Calculated properties

[DFT (r2SCAN)] cubic boron arsenide, cobalt hopping between interstitial positions, path: the lowest for long-range travel, charge +1 (remark: not checked against measurements): migration barrier at a hydrostatic volume change of -1.5% = 1.967 eV, migration barrier at a hydrostatic volume change of +1.5% = 1.864 eV, migration barrier at -2% biaxial strain in the (001) plane in the most favourable orientation = 1.992 eV, migration barrier at +2% biaxial strain in the (001) plane in the most favourable orientation = 1.781 eV, migration barrier at -1% strain under uniaxial stress along [110] in the most favourable orientation = 1.890 eV, migration barrier at +1% strain under uniaxial stress along [110] in the most favourable orientation = 1.843 eV
[DFT (PBEsol)] cubic tantalum carbide, nitrogen hopping between interstitial positions, path: the lowest for long-range travel (remark: a rival form or path lies close; not checked against measurements): migration barrier at a hydrostatic volume change of -1.5% = 0.930 eV, migration barrier at a hydrostatic volume change of +1.5% = 1.003 eV, migration barrier at -2% biaxial strain in the (001) plane = 1.103 eV, migration barrier at -1% strain under uniaxial stress along [100] = 0.984 eV, migration barrier at +1% strain under uniaxial stress along [100] = 1.041 eV
[DFT (r2SCAN)] alpha-calcium fluoride, chlorine hopping between interstitial positions, path: the lowest for long-range travel, charge +1 (remark: not checked against measurements): migration barrier at a hydrostatic volume change of -1.5% = 0.963 eV, migration barrier at a hydrostatic volume change of +1.5% = 1.026 eV, migration barrier at -2% biaxial strain in the (001) plane in the most favourable orientation = 0.977 eV, migration barrier at -1% strain under uniaxial stress along [110] in the most favourable orientation = 1.043 eV, migration barrier at +1% strain under uniaxial stress along [110] in the most favourable orientation = 1.043 eV
[DFT (r2SCAN)] zircon-type hafnium silicate, zirconium hopping between interstitial positions, path: the lowest for long-range travel along one line, charge +4 (remark: a rival form or path lies close; not checked against measurements): migration barrier at a hydrostatic volume change of -1.5% = 1.269 eV, migration barrier at a hydrostatic volume change of +1.5% = 1.193 eV, migration barrier at -2% biaxial strain in the (001) plane = 1.820 eV, migration barrier at +2% biaxial strain in the (001) plane = 0.502 eV, migration barrier at -1% strain under uniaxial stress along [100] in the most favourable orientation = 1.420 eV, migration barrier at +1% strain under uniaxial stress along [100] in the most favourable orientation = 1.106 eV
[DFT (r2SCAN)] Si2N2O (Cmc21), Sb migration by the interstitial mechanism, path: the lowest for long-range travel along one line, charge -1 (remark: a rival form or path lies close; not checked against measurements): migration barrier at a hydrostatic volume change of -1.5% = 0.950 eV, migration barrier at a hydrostatic volume change of +1.5% = 0.737 eV, migration barrier at +2% biaxial strain in the (001) plane = 0.648 eV, migration barrier at -1% strain under uniaxial stress along [100] = 0.829 eV, migration barrier at +1% strain under uniaxial stress along [100] = 0.851 eV
[DFT (r2SCAN)] zinc-blende GaP (F-43m), Cr migration by the interstitial mechanism, path: the lowest for long-range travel, charge +1 (remark: not checked against measurements): migration barrier at a hydrostatic volume change of -1.5% = 0.784 eV, migration barrier at a hydrostatic volume change of +1.5% = 0.693 eV, migration barrier at -2% biaxial strain in the (001) plane in the most favourable orientation = 0.807 eV, migration barrier at +2% biaxial strain in the (001) plane in the most favourable orientation = 0.667 eV, migration barrier at -1% strain under uniaxial stress along [110] in the most favourable orientation = 0.740 eV, migration barrier at +1% strain under uniaxial stress along [110] in the most favourable orientation = 0.708 eV
[DFT (PBEsol)] body-centered cubic niobium, V_Nb-mediated Mg_Nb diffusion, path: the lowest for long-range travel (remark: this method makes the host too soft in shear; a rival form or path lies close; this method missed its lab check): migration barrier at a hydrostatic volume change of -1.5% = 0.606 eV, migration barrier at a hydrostatic volume change of +1.5% = 0.615 eV, migration barrier at -2% biaxial strain in the (110) plane in the most favourable orientation = 0.553 eV, migration barrier at +2% biaxial strain in the (110) plane in the most favourable orientation = 0.554 eV, migration barrier at -1% strain under uniaxial stress along [100] in the most favourable orientation = 0.598 eV, migration barrier at +1% strain under uniaxial stress along [100] in the most favourable orientation = 0.592 eV
[DFT (r2SCAN)] rutile tin dioxide (P4_2/mnm), manganese hopping between interstitial positions, path: the lowest for long-range travel along one line, charge +2 (remark: the supercell may bias an open shell's anisotropy; not checked against measurements): migration barrier at a hydrostatic volume change of -1.5% = 0.215 eV, migration barrier at a hydrostatic volume change of +1.5% = 0.229 eV, migration barrier at -2% biaxial strain in the (001) plane = 0.219 eV, migration barrier at +2% biaxial strain in the (001) plane = 0.222 eV, migration barrier at -1% strain under uniaxial stress along [100] in the most favourable orientation = 0.261 eV, migration barrier at +1% strain under uniaxial stress along [100] in the most favourable orientation = 0.262 eV